Simulation summary

| Compound | Space group | System | Functional | Remark | net magnetic moment of the simulation cell (spin only) [μ_B] | Maximum site-projected spin moment [μ_B] |
|---|---|---|---|---|---|---|
| Al7P5As2 | R3m | neutral aluminum self-interstitial (Al(i)), 56-atom cell | LAK | doubtful: the moment doesn't fit the electron count, so bands are partly filled on this k-mesh | 0.778 | 0.061 |